According to DFT (r2SCAN), Y36W5TeO72 in P-1 has a total magnetic moment per atom of 0.00 μB/atom.